Task: estimate the rev-vdW-DF2//r2SCAN+rVV10 result for the reaction La-O-H* + GaMe3 → La-O-GaMe2* + CH4 (next cycle's ligand exchange; following O-H* + LaCp3 → O-La(C5H5)2* + CpH and then O-La(C5H5)2* + H2O → O-La(C5H5)(OH)* + CpH and then O-La(C5H5)(OH)* + H2O → O-La(OH)2* + CpH; the grafted La is bonded to two O and two OH of the surface) on α-cristobalite SiO<sub>2</sub>(101) with a single-silanol density of 4.9 nm⁻² (A<sub>cell</sub> = 1.63 nm²) (remark: r2SCAN+rVV10 missed its lab check on barriers; the starting surface has a lower form).
Answer: activation barrier (from the adsorbed state) 1.28 eV, transition-state energy (relative to the separated reactants) 0.12 eV and reverse barrier (from the adsorbed products) 1.30 eV

Q: What does HSE06-D3(BJ)//r2SCAN+rVV10 with a ωB97M-V cluster correction give for the etch step (*Ge)2(*GeH)Ge(NH2) + HCl(g) → (*Ge)2GeCl(NH2) + *GeH2 (HCl breaking the Ge-Ge dimer bond) on germanium (100) surface in the 2×1 reconstruction with one hydrogen atom at each end of every dimer (A<sub>cell</sub> = 1.28 nm²) (remark: r2SCAN+rVV10 missed its lab check on barriers; a higher saddle may lie on the way; a proton is already shared or passed in the adsorbed state)?
A: The activation barrier (from the adsorbed state) is 1.99 eV.